Relaxed structures from a DFT study of Mo on Si's site at the C core of the 90° Shockley partial in SiC (F-43m)

They can include metastable forms and reference structures, such as a clean host or a free molecule. Learned potentials proposed many of the starting structures, and made any amorphous part.

The defect in the perfect supercell (C288MoSi287, charge +1, net moment 1 μB), relaxed in r2SCAN:
576
Lattice="16.0065 -15.0911 0 16.0065 15.0911 0 0 0 12.3218" pbc="T T T"
C 16.007 -13.204 0
Si 17.786 -12.575 0
C 12.449 -10.689 0
C 17.784 -10.689 0
Si 14.227 -10.06 0
Si 19.561 -10.062 0.001
C 8.892 -8.173 0
C 14.227 -8.175 0
C 19.56 -8.175 0.001
Si 10.671 -7.545 0
Si 16.004 -7.546 0
Si 21.333 -7.547 0.005
C 10.671 -5.659 0
C 16.004 -5.66 0
C 21.32 -5.658 0.009
Si 7.116 -5.03 0
Si 12.449 -5.031 0
Si 17.778 -5.03 0.001
Si 23.079 -5.019 0.036
C 7.115 -3.144 0
C 12.449 -3.145 0
C 17.782 -3.144 0
C 23.111 -3.137 0.006
C 28.459 -3.142 0.001
Si 3.561 -2.514 0
Si 8.893 -2.517 0
Si 14.227 -2.517 0
Si 19.557 -2.512 0.001
Si 24.876 -2.48 0.035
C 3.558 -0.628 0
C 8.893 -0.63 0
C 14.228 -0.631 0
C 19.562 -0.628 0
C 24.891 -0.608 0.008
C 30.236 -0.627 0
Si 0.004 0.003 0
Si 5.337 -0.001 0
Si 10.671 -0.004 0
Si 16.005 -0.001 0
Si 21.337 0.005 0.001
Si 26.676 0.01 0.004
C 5.335 1.886 0
C 10.672 1.884 0
C 16.007 1.886 0
C 21.341 1.889 0
C 26.677 1.89 0
Si 7.114 2.51 0
Si 12.452 2.507 0.001
Si 17.785 2.515 0
Si 23.118 2.521 0.001
Si 28.456 2.519 0.001
C 7.113 4.4 0
C 12.453 4.395 0.001
C 17.786 4.402 0
C 23.12 4.404 0
Si 8.891 5.017 0.001
Si 14.232 5.025 0
Si 19.564 5.032 0
Si 24.898 5.033 0
C 8.892 6.913 0.001
C 14.232 6.915 0
C 19.565 6.918 0
Si 10.682 7.492 0.014
Si 16.013 7.544 0
Si 21.344 7.547 0
C 16.014 9.432 0.001
C 21.344 9.433 0
Si 12.502 10.068 0.014
Si 17.794 10.062 0
C 17.788 11.948 0
Si 14.241 12.582 0.001
C 10.738 9.383 0.071
Si 15.118 -12.575 1.541
C 15.117 -10.69 1.54
C 20.452 -10.689 1.54
Si 11.56 -10.059 1.541
Si 16.894 -10.061 1.541
C 11.56 -8.174 1.54
C 16.894 -8.175 1.541
C 22.231 -8.174 1.54
Si 8.004 -7.544 1.54
Si 13.337 -7.545 1.54
Si 18.669 -7.546 1.542
C 8.004 -5.659 1.54
C 13.337 -5.66 1.54
C 18.666 -5.659 1.543
C 24.009 -5.659 1.543
Si 9.782 -5.031 1.54
Si 15.114 -5.031 1.541
Si 20.436 -5.027 1.549
C 4.448 -3.143 1.54
C 9.782 -3.144 1.54
C 15.116 -3.145 1.54
C 20.446 -3.142 1.543
C 25.788 -3.143 1.542
Si 6.227 -2.515 1.54
Si 11.56 -2.517 1.54
Si 16.892 -2.515 1.541
Si 22.218 -2.506 1.549
Si 27.57 -2.51 1.544
C 0.891 -0.628 1.54
C 6.225 -0.629 1.54
C 11.561 -0.63 1.54
C 16.895 -0.629 1.54
C 22.227 -0.624 1.543
C 27.566 -0.628 1.54
Si 2.67 0.001 1.54
Si 8.004 -0.003 1.54
Si 13.339 -0.004 1.54
Si 18.671 0.002 1.54
Si 24.001 0.015 1.549
Si 29.347 0.003 1.541
C 2.668 1.887 1.54
C 8.003 1.885 1.54
C 13.34 1.883 1.541
C 18.674 1.887 1.54
C 24.007 1.894 1.543
C 29.345 1.887 1.54
Si 4.446 2.514 1.541
Si 9.782 2.509 1.541
Si 15.118 2.512 1.54
Si 20.451 2.518 1.54
Si 25.787 2.52 1.542
C 9.783 4.398 1.541
C 15.119 4.4 1.54
C 20.453 4.403 1.54
C 25.788 4.404 1.54
Si 6.223 5.027 1.541
Si 11.567 5.012 1.546
Si 16.898 5.029 1.54
Si 22.231 5.034 1.54
C 16.898 6.916 1.54
C 22.232 6.918 1.54
Si 8 7.541 1.544
Si 13.35 7.538 1.544
Si 18.678 7.546 1.54
C 18.678 9.432 1.541
Si 15.137 10.061 1.545
Si 20.457 10.062 1.54
C 15.121 11.947 1.541
Si 16.902 12.578 1.541
Si 25.779 -5.024 1.572
C 11.571 6.898 1.552
C 13.36 9.428 1.551
C 16.007 -13.205 3.08
Si 17.785 -12.576 3.081
C 12.449 -10.69 3.08
C 17.785 -10.689 3.081
Si 14.227 -10.06 3.081
Si 19.562 -10.061 3.081
C 8.892 -8.173 3.08
C 14.227 -8.175 3.081
C 19.562 -8.174 3.081
Si 10.671 -7.545 3.08
Si 16.004 -7.546 3.081
Si 21.338 -7.546 3.082
C 10.671 -5.659 3.08
C 16.003 -5.66 3.081
C 21.339 -5.658 3.082
Si 7.116 -5.03 3.08
Si 12.448 -5.031 3.08
Si 17.777 -5.03 3.083
Si 23.113 -5.027 3.088
C 7.115 -3.144 3.08
C 12.449 -3.145 3.08
C 17.781 -3.143 3.081
C 23.118 -3.142 3.082
C 28.458 -3.145 3.08
Si 3.561 -2.514 3.081
Si 8.893 -2.516 3.08
Si 14.226 -2.517 3.08
Si 19.556 -2.511 3.083
Si 24.894 -2.509 3.087
C 3.558 -0.628 3.081
C 8.893 -0.63 3.081
C 14.228 -0.631 3.08
C 19.56 -0.627 3.081
C 24.897 -0.626 3.081
C 30.235 -0.629 3.08
Si 0.002 0.001 3.081
Si 5.337 0 3.081
Si 10.671 -0.004 3.081
Si 16.005 -0.001 3.08
Si 21.336 0.006 3.083
Si 26.677 0.004 3.082
C 5.336 1.887 3.08
C 10.672 1.884 3.081
C 16.007 1.885 3.08
C 21.34 1.89 3.081
C 26.677 1.887 3.08
Si 7.114 2.513 3.081
Si 12.452 2.507 3.082
Si 17.784 2.515 3.08
Si 23.117 2.522 3.082
Si 28.456 2.517 3.081
C 7.114 4.402 3.08
C 12.454 4.394 3.084
C 17.786 4.402 3.08
C 23.119 4.405 3.081
Si 8.893 5.025 3.081
Si 14.232 5.025 3.082
Si 19.564 5.032 3.08
Si 24.898 5.033 3.081
C 8.894 6.916 3.08
C 14.233 6.913 3.083
C 19.565 6.918 3.08
Si 10.674 7.536 3.084
Si 16.014 7.544 3.082
Si 21.344 7.547 3.08
C 10.677 9.428 3.087
C 16.016 9.431 3.084
C 21.345 9.433 3.08
Si 12.46 10.061 3.084
Si 17.794 10.062 3.082
C 17.788 11.948 3.081
Si 14.233 12.578 3.081
Si 15.118 -12.575 4.621
C 15.117 -10.69 4.621
C 20.453 -10.689 4.621
Si 11.56 -10.059 4.621
Si 16.895 -10.061 4.621
C 11.559 -8.175 4.621
C 16.895 -8.175 4.621
C 22.231 -8.174 4.621
Si 8.004 -7.544 4.621
Si 13.337 -7.546 4.621
Si 18.671 -7.545 4.621
C 8.004 -5.659 4.621
C 13.336 -5.66 4.621
C 18.671 -5.659 4.621
C 24.01 -5.659 4.621
Si 9.782 -5.031 4.621
Si 15.113 -5.031 4.621
Si 20.446 -5.028 4.621
Si 25.786 -5.028 4.621
C 4.448 -3.143 4.621
C 9.782 -3.144 4.621
C 15.115 -3.145 4.621
C 20.449 -3.142 4.621
C 25.788 -3.144 4.62
Si 6.227 -2.515 4.621
Si 11.56 -2.517 4.621
Si 16.891 -2.514 4.621
Si 22.224 -2.51 4.621
Si 27.569 -2.512 4.621
C 0.89 -0.628 4.621
C 6.226 -0.628 4.621
C 11.561 -0.631 4.621
C 16.894 -0.629 4.621
C 22.228 -0.626 4.621
C 27.567 -0.629 4.621
Si 2.67 0.001 4.621
Si 8.004 -0.002 4.621
Si 13.339 -0.005 4.621
Si 18.67 0.003 4.621
Si 24.005 0.006 4.62
Si 29.347 0.002 4.621
C 2.668 1.887 4.621
C 8.004 1.886 4.621
C 13.341 1.881 4.621
C 18.673 1.888 4.621
C 24.008 1.889 4.62
C 29.345 1.886 4.621
Si 4.446 2.515 4.621
Si 9.783 2.511 4.621
Si 15.119 2.512 4.621
Si 20.45 2.519 4.621
Si 25.787 2.518 4.621
C 9.783 4.4 4.621
C 15.12 4.399 4.621
C 20.452 4.404 4.621
C 25.788 4.403 4.621
Si 6.224 5.029 4.621
Si 11.564 5.022 4.621
Si 16.899 5.029 4.621
Si 22.23 5.035 4.621
C 11.565 6.913 4.621
C 16.9 6.916 4.621
C 22.231 6.919 4.621
Si 8.002 7.543 4.621
Si 13.345 7.542 4.621
Si 18.679 7.546 4.621
C 13.344 9.43 4.621
C 18.68 9.432 4.621
Si 15.126 10.061 4.621
Si 20.458 10.062 4.621
C 15.119 11.947 4.621
Si 16.9 12.577 4.621
C 16.007 -13.205 6.161
Si 17.785 -12.576 6.161
C 12.449 -10.69 6.161
C 17.785 -10.689 6.161
Si 14.227 -10.06 6.161
Si 19.562 -10.061 6.161
C 8.892 -8.173 6.161
C 14.227 -8.175 6.161
C 19.562 -8.174 6.161
Si 10.671 -7.545 6.161
Si 16.004 -7.546 6.16
Si 21.338 -7.546 6.16
C 10.67 -5.659 6.161
C 16.003 -5.66 6.16
C 21.339 -5.658 6.16
Si 7.116 -5.03 6.161
Si 12.448 -5.031 6.161
Si 17.777 -5.03 6.159
Si 23.113 -5.027 6.154
C 7.115 -3.144 6.161
C 12.449 -3.145 6.161
C 17.781 -3.143 6.16
C 23.118 -3.142 6.16
C 28.458 -3.145 6.161
Si 3.561 -2.514 6.161
Si 8.893 -2.516 6.161
Si 14.226 -2.517 6.161
Si 19.556 -2.512 6.159
Si 24.894 -2.508 6.154
C 3.558 -0.628 6.161
C 8.893 -0.629 6.161
C 14.228 -0.631 6.161
C 19.56 -0.627 6.16
C 24.897 -0.626 6.16
C 30.235 -0.629 6.161
Si 0.002 0.001 6.161
Si 5.337 0 6.161
Si 10.671 -0.004 6.161
Si 16.005 -0.001 6.161
Si 21.336 0.006 6.159
Si 26.677 0.004 6.159
C 5.336 1.887 6.161
C 10.672 1.884 6.161
C 16.007 1.885 6.161
C 21.34 1.89 6.16
C 26.677 1.887 6.161
Si 7.114 2.513 6.161
Si 12.452 2.507 6.16
Si 17.784 2.515 6.161
Si 23.117 2.522 6.159
Si 28.456 2.517 6.16
C 7.114 4.402 6.161
C 12.454 4.394 6.158
C 17.786 4.402 6.161
C 23.119 4.405 6.16
Si 8.893 5.025 6.16
Si 14.233 5.025 6.16
Si 19.564 5.032 6.161
Si 24.898 5.033 6.16
C 8.894 6.916 6.161
C 14.233 6.913 6.159
C 19.565 6.918 6.161
Si 10.674 7.536 6.157
Si 16.014 7.544 6.16
Si 21.344 7.547 6.161
C 10.677 9.428 6.155
C 16.016 9.431 6.158
C 21.345 9.433 6.161
Si 12.46 10.062 6.157
Si 17.794 10.062 6.159
C 17.788 11.948 6.16
Si 14.233 12.578 6.16
Si 15.118 -12.575 7.701
C 15.117 -10.69 7.701
C 20.453 -10.689 7.701
Si 11.56 -10.059 7.701
Si 16.894 -10.061 7.701
C 11.56 -8.174 7.701
C 16.894 -8.175 7.701
C 22.231 -8.173 7.701
Si 8.004 -7.544 7.701
Si 13.337 -7.545 7.701
Si 18.669 -7.546 7.7
C 8.004 -5.659 7.701
C 13.337 -5.66 7.701
C 18.666 -5.659 7.698
C 24.009 -5.659 7.699
Si 9.782 -5.031 7.701
Si 15.114 -5.031 7.701
Si 20.436 -5.027 7.693
Si 25.779 -5.024 7.67
C 4.448 -3.143 7.701
C 9.782 -3.144 7.701
C 15.116 -3.145 7.701
C 20.446 -3.142 7.698
C 25.788 -3.143 7.698
Si 6.227 -2.515 7.701
Si 11.56 -2.517 7.701
Si 16.892 -2.515 7.701
Si 22.218 -2.506 7.692
Si 27.57 -2.51 7.697
C 0.891 -0.628 7.701
C 6.226 -0.629 7.701
C 11.561 -0.63 7.701
C 16.895 -0.629 7.701
C 22.227 -0.623 7.698
C 27.566 -0.628 7.701
Si 2.67 0.001 7.701
Si 8.004 -0.003 7.701
Si 13.339 -0.004 7.701
Si 18.671 0.002 7.701
Si 24.001 0.015 7.692
Si 29.347 0.003 7.7
C 2.668 1.887 7.701
C 8.004 1.885 7.701
C 13.34 1.883 7.701
C 18.674 1.887 7.701
C 24.007 1.895 7.698
C 29.345 1.887 7.701
Si 4.446 2.514 7.701
Si 9.782 2.509 7.701
Si 15.118 2.512 7.701
Si 20.451 2.518 7.701
Si 25.787 2.52 7.699
C 9.783 4.398 7.7
C 15.119 4.4 7.701
C 20.453 4.403 7.701
C 25.788 4.404 7.701
Si 6.223 5.028 7.7
Si 11.567 5.012 7.696
Si 16.898 5.029 7.701
Si 22.231 5.034 7.701
C 11.572 6.899 7.69
C 16.898 6.916 7.701
C 22.232 6.918 7.701
Si 8 7.541 7.697
Si 13.35 7.538 7.698
Si 18.678 7.546 7.701
C 13.361 9.428 7.69
C 18.678 9.432 7.701
Si 15.137 10.061 7.696
Si 20.457 10.062 7.701
C 15.121 11.947 7.7
Si 16.902 12.578 7.7
C 16.007 -13.204 9.241
Si 17.786 -12.575 9.241
C 12.449 -10.689 9.241
C 17.784 -10.689 9.241
Si 14.227 -10.06 9.241
Si 19.561 -10.062 9.241
C 8.892 -8.173 9.241
C 14.227 -8.175 9.241
C 19.56 -8.175 9.241
Si 10.671 -7.545 9.241
Si 16.004 -7.546 9.241
Si 21.333 -7.547 9.237
C 10.671 -5.659 9.241
C 16.004 -5.66 9.241
C 21.32 -5.658 9.233
Si 7.116 -5.03 9.241
Si 12.449 -5.031 9.241
Si 17.778 -5.03 9.241
Si 23.08 -5.02 9.207
C 7.115 -3.144 9.241
C 12.449 -3.145 9.241
C 17.782 -3.144 9.241
C 23.111 -3.137 9.235
C 28.46 -3.141 9.241
Si 3.561 -2.514 9.241
Si 8.893 -2.517 9.241
Si 14.227 -2.517 9.242
Si 19.557 -2.512 9.24
Si 24.875 -2.48 9.206
C 3.558 -0.628 9.241
C 8.893 -0.63 9.241
C 14.228 -0.631 9.241
C 19.562 -0.628 9.241
C 24.89 -0.608 9.232
C 30.236 -0.627 9.241
Si 0.004 0.003 9.241
Si 5.337 -0.001 9.241
Si 10.671 -0.004 9.241
Si 16.005 -0.001 9.242
Si 21.337 0.005 9.24
Si 26.676 0.01 9.236
C 5.335 1.886 9.241
C 10.672 1.884 9.241
C 16.007 1.886 9.242
C 21.341 1.889 9.241
C 26.677 1.89 9.241
Si 7.114 2.51 9.241
Si 12.452 2.507 9.241
Si 17.785 2.515 9.241
Si 23.118 2.521 9.24
Si 28.456 2.519 9.241
C 7.113 4.4 9.241
C 12.453 4.395 9.24
C 17.786 4.402 9.241
C 23.12 4.405 9.241
Si 8.891 5.017 9.24
Si 14.232 5.025 9.241
Si 19.564 5.032 9.241
Si 24.898 5.033 9.241
C 8.892 6.913 9.241
C 14.232 6.915 9.241
C 19.565 6.918 9.241
Si 10.682 7.494 9.228
Si 16.013 7.544 9.241
Si 21.344 7.547 9.241
C 10.739 9.385 9.17
C 16.014 9.432 9.24
C 21.344 9.433 9.241
Si 12.504 10.068 9.228
Si 17.794 10.062 9.241
C 17.788 11.948 9.241
Si 14.241 12.582 9.24
Si 15.119 -12.573 10.782
C 15.117 -10.689 10.782
C 20.45 -10.69 10.782
Si 11.56 -10.059 10.782
Si 16.895 -10.061 10.782
C 11.56 -8.174 10.782
C 16.894 -8.175 10.782
C 22.222 -8.178 10.782
Si 8.004 -7.544 10.782
Si 13.338 -7.545 10.782
Si 18.669 -7.546 10.782
C 8.004 -5.659 10.782
C 13.338 -5.66 10.782
C 18.668 -5.659 10.782
C 23.902 -5.67 10.783
Si 9.782 -5.031 10.782
Si 15.114 -5.031 10.782
Si 20.439 -5.027 10.782
Mo 25.789 -5.03 10.782
C 4.448 -3.143 10.782
C 9.782 -3.144 10.782
C 15.116 -3.145 10.782
C 20.449 -3.143 10.782
C 25.763 -3.038 10.78
Si 6.227 -2.516 10.782
Si 11.56 -2.517 10.782
Si 16.892 -2.515 10.782
Si 22.221 -2.508 10.782
Si 27.596 -2.493 10.782
C 0.891 -0.628 10.782
C 6.225 -0.629 10.782
C 11.561 -0.631 10.782
C 16.895 -0.629 10.782
C 22.229 -0.626 10.781
C 27.567 -0.618 10.781
Si 2.67 0.001 10.782
Si 8.004 -0.003 10.782
Si 13.339 -0.004 10.782
Si 18.671 0.002 10.782
Si 24.002 0.012 10.781
Si 29.353 0.008 10.781
C 2.668 1.887 10.782
C 8.003 1.885 10.782
C 13.34 1.883 10.782
C 18.674 1.887 10.782
C 24.008 1.892 10.781
C 29.345 1.889 10.781
Si 4.446 2.513 10.782
Si 9.782 2.508 10.782
Si 15.118 2.512 10.782
Si 20.451 2.518 10.782
Si 25.787 2.52 10.781
C 9.783 4.398 10.782
C 15.119 4.4 10.782
C 20.453 4.403 10.782
C 25.788 4.404 10.782
Si 6.22 5.021 10.782
Si 11.566 5.012 10.782
Si 16.898 5.029 10.782
Si 22.231 5.033 10.781
C 11.566 6.904 10.781
C 16.898 6.916 10.782
C 22.232 6.918 10.782
Si 7.992 7.511 10.782
Si 13.349 7.539 10.782
Si 18.678 7.546 10.782
C 13.353 9.431 10.782
C 18.678 9.432 10.782
Si 15.136 10.062 10.782
Si 20.457 10.062 10.782
C 15.122 11.948 10.782
Si 16.903 12.578 10.782
